Computed values

Task: estimate the RPBE on r²SCAN geometries result for the recoil ejection of Zr from the surface of restructured clean monoclinic ZrO2(001) slab (zirconium at a depth of 0.92 Å from the slab's highest atom, attached through 5 Zr–O bonds, recoiling perpendicularly outward, 0 K, 1.07 nm² cell) (remark: not checked against measurements; the free atom's calculated spin isn't the real one's).
Answer: E_removal (neutral Zr to infinite separation, unrelaxed) 20.68 eV

Task: estimate the PBEsol on r²SCAN geometries result for one impact of a neutral 25 eV Ar atom on α-cristobalite SiO2(101) with 2.4 OSiMe3 and 2.4 OH per nm² (incident along the normal, aimed at a point 0.1 Å from the highest Si atom, on a line that passes 0.87 Å from H 2.2 Å above the top and 1.28 Å from C 1.2 Å above the top, slab at 0 K, at the moment of the greatest force on the projectile) (remark: not checked against measurements; one trajectory, not a mean).
Answer: potential energy U, with U = 0 for the slab at rest and the projectile infinitely far away 12.57 eV

Q: What does HSE06 give for Cl_C–Be_Si in 4H-CSi (most stable configuration of each charge state) (remark: not checked against measurements)?
A: The relaxation volume at charge -1, Fermi level at the top of the valence band is 9.2 Å^3, the trace of the relaxation volume tensor for q = -1, E_F at the CBM is 8.8 Å^3, the linear strain dependence of the formation energy under in-plane biaxial tension on (001), defect charge -1, Fermi level pinned at the valence band edge is -229 meV/%, the strain derivative of the defect formation energy for uniaxial stress along [100] (tensile strain positive), charge state -1, E_F at the VBM, minimum over defect orientations is -109 meV/% and the upper limit over orientations of the formation energy vs. tensile strain slope, uniaxial stress along [100], charge -1, Fermi energy at the valence band edge is -62 meV/%.

Q: What does r²SCAN+rVV10 give for an unsupported 6-cation-layer ZrO2 (101) slab cleaved from the tetragonal P42/nmc phase (orientation indexed to a 3.6 × 3.6 × 5.2 Å cell, each surface covered with 2 H2O, 2 substitutional Gd at Zr sites with 1 vacant O site in each 45 Å² lateral cell, dopants in the middle of the slab) (remark: not checked against measurements)?
A: The ⟨ECoN⟩ of Gd is 7.6, the mean distance from Gd to its bonded neighbours is 2.351 Å, the average atoms-in-molecules (AIM) charge on gadolinium is 2.13 e, the minimum distance between gadolinium atoms is 3.59 Å, the distance from the O vacancy to the nearest Gd atom is 4.04 Å and the mean per-bond change in bond vector at large distances from the dopants is 0.07 Å.

Task: estimate the harmonic transition-state theory on r²SCAN+rVV10//rev-vdW-DF2 result for the reaction Si(CH3)2(OCH(CH2N(CH3)2)(CH3))* → dmap* + Si(CH3)2* on Ni(111) (dmap: 1-dimethylamino-2-propoxide) (remark: the same calculation in rev-vdW-DF2 missed its lab check on barriers).
Answer: decadic logarithm of the forward rate coefficient in s⁻¹ at 200 °C 4.8, decadic logarithm of the forward rate coefficient in s⁻¹ at 300 °C 6.3, decadic logarithm of the forward rate coefficient in s⁻¹ at 400 °C 7.3 and common logarithm of the rate constant of the back reaction in s⁻¹ per site, at 300 °C and unit coverages 5.1

Q: What does r²SCAN+rVV10 give for a cluster of 4 Bi atoms on Si(111) with each top Si atom bonded to one CH3 (most stable structure that is 3D or stands on the surface)?
A: The shortest Bi-Bi bond length in the cluster is 2.98 Å, the nearest-neighbor distance to a surface H atom is 3.38 Å, the Σq_Bader over the cluster atoms is 0.06 e, the cluster-projected net spin moment, Hirshfeld scheme is 0.0 μ_B and the cluster–substrate binding energy excluding the relaxation of the detached cluster (positive = bound) is 0.45 eV.

Task: estimate the PBEsol on HSE06 geometries result for H_i–La_Zr in O4SiZr [I4_1/amd] (charge +2, spin 1, about C1 symmetry, nucleus: H with 1 O at 0.99 Å and 1 La at 2.67 Å, part of the defect, 6.53 Å from the atom with the most spin) (remark: the defect's images may have set the spin's place).
Answer: isotropic component of the ¹H hyperfine tensor -0.06 MHz, ¹H anisotropic hyperfine constant b (A∥ = a + 2b) 0.18 MHz and N↑ − N↓ in the atom's Voronoi cell 0.000 electrons

Task: estimate the r²SCAN+rVV10 result for a surface Ta atom (bonded to H and 10 Ta; level with the adsorbate-free surface's top heavy atom; one of 2 alike) beside reacted SiH2Cl2 (split into SiH (on Ta), H (on Ta) and 2 × Cl (on Ta)) on bare Ta(110) surface (adsorbed at an areal density of 0.81/nm²) (remark: other products may be lower).
Answer: Ta–H bond length 2.03 Å, shortest Ta–Ta bond length 2.76 Å and upper end of the Ta–Ta bond-length range 3.33 Å

Q: What does PBEsol give for the band of the C-H stretch of CH bonded to two C and O (one mode per cell) at the reacting site before the step O-AlMe(OiPr)* + H2O → O-Al(OH)(OiPr)* + CH4 (earlier: AlMe2(OiPr) monomer binds at O-H and loses Me as CH4) on amorphous InGaZnO4 with 6.9 OH per nm² (1.2 nm² cell) (remark: not checked against measurements; one small patch, and a learned potential made the glass; rough, from few k-points)?
A: The integrated IR absorption intensity per cell, summed over both in-plane polarisations is 6.3 km/mol.

Q: What does r²SCAN+rVV10 give for the band of the bend of CH bonded to two C and two Mo (mixed with the C-C stretch of CH bonded to two C and two Mo; the 5th highest in wavenumber of 7 such; 2 modes per cell) at the reacting site after the step RuCp2 → Ru(C5H5)* + C5H5* on bare Mo(110) (1.1 nm² cell) (remark: the product may have lower forms)?
A: The relative weight of the specified vibration in the band is 49 %.

Task: estimate the RPBE on r²SCAN geometries result for one impact of a neutral 25 eV Ar atom on hydroxylated monoclinic HfO2(-111), with 2.3 terminal OH and 2.3 bridging OH per nm², after 4.6 exchanges per nm² of OH for F (incident along the normal, on a line that passes 1.81 Å from O 0.2 Å below the top and 0.91 Å from O 1.0 Å below the top, slab at 0 K, at the moment of the greatest force on the projectile) (remark: not checked against measurements; one trajectory, not a mean).
Answer: potential energy U, with U = 0 for the slab at rest and the projectile infinitely far away 15.49 eV

Q: What does rev-vdW-DF2 give for Al(C2H5)3(ads) → Al(C2H5)2(ads) + C2H5(ads) on RuAl(100) (Al termination, Cl precoverage 5.6 nm⁻²) (surface cell area 1.07 nm²) (remark: this method missed its lab check on clean surfaces' barriers; the search may have missed a lower arrangement of the layer; it binds differently on the clean surface)?
A: The transition-state destabilization relative to the clean surface, both energies referenced to the gas (positive = less stable) is -0.56 eV.

Q: What does ωB97M-V/SMD//B3LYP-D4 give for the aqueous cleavage of the Si-O bond of Si(CH3)2-O in the ring Si(CH3)2O(SiH2O)3 (a cluster model of a low-k organosilicate) by OH⁻ (1 M etchant, 3 more waters treated explicitly, associative channel) (remark: this method missed its lab check)?
A: The gas-phase electronic contribution to ΔG‡ at 25 °C is -70.3 kJ mol⁻¹, the continuum solvation contribution to ΔG‡ at 25 °C is 67.0 kJ mol⁻¹, the ΔZPVE term in ΔG‡ (25 °C) is 11.2 kJ mol⁻¹, the ΔH‡_thermal (25 °C, excl. ZPE) is -3.1 kJ mol⁻¹ and the entropic contribution (−TΔS‡) to the Gibbs free energy of activation at 25 °C is 62.3 kJ mol⁻¹.

Q: What does r²SCAN+rVV10 give for the etch step (*O)2Si(OH)2 + H2O(g) + H2O(g) → (*O)Si(OH)3 + *OH + H2O(g) (H2O breaking the Si-O back bond, with a second H2O as the proton's relay; once the site has reacted with 1 H2O) on amorphous Si2N2O with 1.7 × 10¹⁴ NH2/cm², 3.4 × 10¹⁴ OH/cm² and 3.4 × 10¹⁴ NH/cm² (Si site, reactant r(Si-O) = 1.61, 1.62, 1.64, 1.65 Å, rupture of the 1.65 Å bond, A_cell = 1.18 nm²) (remark: one patch of a glass that a learned potential made; one site of one small amorphous model; the reference surface relaxed to a lower form; the surface is metastable, as it has a lower form)?
A: The Si-O distance at the transition state (a bond that the reaction forms) is 1.97 Å, the O-H bond length at the saddle point, shorter of two new bonds is 1.52 Å, the O···H distance in the TS, longer of the two bonds that form is 2.15 Å, the O···H distance in the TS, shorter of the two bonds that break is 0.97 Å, the transition-state O-H bond length, longer of the two bonds broken is 1.03 Å and the silicon–oxygen separation in the transition state for the bond that breaks is 1.74 Å.

Q: What does LAK ΔSCF on r²SCAN geometries give for a Ga atom (neighbours O at 1.91, 1.92, 1.94 and 2.02 Å; H at 1.60 Å; nearest metal Ga at 2.93 Å; 1.6 Å from the defect) at an O vacancy holding one H (charge -1; as H on metal; the missing O was bonded to 1 In and 2 Ga; nearest metals Ga at 1.7 Å, Ga at 2.1 Å, Ga at 2.5 Å, In at 3.2 Å and In at 3.4 Å) in a-In–Ga–Zn–O with cation ratio In:Ga:Zn = 1:2:1 (remark: not checked against measurements; a learned potential made the glass; metals trap two of the electrons, and in HSE06 such forms are almost never as stable as charge +1; includes a lasting rearrangement of the glass; without the cell's charged background, about 0.2 eV higher per unit of positive charge)?
A: The Ga 2p core-level binding energy shift relative to the Ga average in the defect-free film is -0.41 eV.

Task: estimate the r2SCAN result for Fe on Ge's site at the 90° Shockley partial in Ge [Fd-3m] (Burgers vector 1/6⟨112⟩, line along ⟨110⟩, glide plane (111), core structure: glide set, with the double-period reconstruction, one defect per 16.1 Å of line) (remark: this method missed its lab check in Si).
Answer: binding energy to the dislocation (positive = attractive) at a Fermi level 0.02 eV above the VBM 0.69 eV and binding energy to the dislocation (positive = attractive) at a Fermi level 0.24 eV above the VBM 0.71 eV